crystal; symmetry; method; result
La4NiPt2; #12; r2SCAN meta-GGA; "number of 5d electrons per lanthanum atom in filled states 2.1; mean energy of the filled lanthanum 5d states measured from the Fermi level -2.09 eV; number of 4f electrons per lanthanum atom in filled states 0.2; mean energy of the filled lanthanum 4f states measured from the Fermi level -2.26 eV; number of 3d electrons per nickel atom in filled states 8.9; mean energy of the filled nickel 3d states measured from the Fermi level -1.80 eV"
TlUV2O8; #164; r2SCAN+U; magnetization 0.052 T
MgCr2O7; P21; r2SCAN meta-GGA; "EFG Vzz (Mg) 2.43 ×10²¹ V/m²; EFG asymmetry parameter η at the Mg site 0.86; magnitude of the Mg quadrupole coupling constant 11.7 MHz; max. NQR freq. (Mg) 3.16 MHz"
La3Ir4Zn7; #12; r2SCAN meta-GGA; "electronic density of states N(EF) with SO coupling 0.43 per eV per atom; cohesion energy calculated with SO coupling 3.89 eV/atom"
LaInAl; #187; r2SCAN meta-GGA; "number of 5d electrons per lanthanum atom in filled states 2.0; mean energy of the filled lanthanum 5d states measured from the Fermi level -1.50 eV; number of 4f electrons per lanthanum atom in filled states 0.1; mean energy of the filled lanthanum 4f states measured from the Fermi level -1.28 eV; number of 5s electrons per indium atom in filled states 1.0; mean energy of the filled indium 5s states measured from the Fermi level -6.12 eV"
Sr8Mn2FeN8; #12; r2SCAN meta-GGA; "elastic stiffness constant C44 36.4 GPa; elastic stiffness constant C55 30.3 GPa; elastic stiffness constant C66 36.1 GPa; elastic stiffness constant C15 10.1 GPa; elastic stiffness constant C25 -4.5 GPa; elastic stiffness constant C35 6.0 GPa"
CuCrZrS4; #10; r2SCAN meta-GGA; avg. spin mag. moment per Cr (own + induced) 3 μB
CaMgRh2Ge2; P4mm; r2SCAN meta-GGA; cell volume per atom 18.8 Å3/atom
C17H18N2O; #2; r2SCAN+rVV10; "average C Bader charge 0.17 e; average H Bader charge 0.05 e; average O Bader charge -1.19 e; average N Bader charge -1.29 e"
Y4GeTe2S; #10; r2SCAN+rVV10; "number of 5s electrons per tellurium atom in filled states 1.6; mean energy of the filled tellurium 5s states measured from the Fermi level -12.44 eV; number of 5p electrons per tellurium atom in filled states 4.6; mean energy of the filled tellurium 5p states measured from the Fermi level -4.06 eV; number of 3p electrons per sulfur atom in filled states 4.7; mean energy of the filled sulfur 3p states measured from the Fermi level -5.30 eV"
Y2RhPt3Ge4; P-4m2; r2SCAN meta-GGA; "Re(ε) at 633 nm -4.1; absorptive part ε2 of the complex permittivity for 633 nm light 17"
Y6CuTe5; #12; r2SCAN+rVV10; "plasma frequency ωp 2.33 eV; rms Fermi velocity ⟨v_F²⟩^(1/2) 4.55 ×10⁵ m/s; bulk resistivity × electron mean free path 42.1 ×10⁻¹⁶ Ω m²; lowest free-carrier plasma energy 2.20 eV; maximum Drude plasma frequency 2.39 eV; ρλ along the most favorable axis 39.4 ×10⁻¹⁶ Ω m²"
Sc2PtZn3; Fmmm; r2SCAN meta-GGA; "Im ε_inter at ħω = 0.5 eV 69; Im ε_inter at ħω = 0.75 eV 54; Im ε_inter at ħω = 1 eV 36; Im ε_inter at ħω = 1.25 eV 25; Im ε_inter at ħω = 1.5 eV 19; Im ε_inter at ħω = 2 eV 14"
Ba5Ni; Cm; r2SCAN meta-GGA; "average Bader volume of Ba 55.1 Å3; average Bader volume of Ni 42.5 Å3"
Ag4HgGe2S7; #9; r2SCAN meta-GGA; elastic stiffness constant C46 0.3 GPa
Zr5RhSb3; #193; r2SCAN meta-GGA; computed bandgap 0.00 eV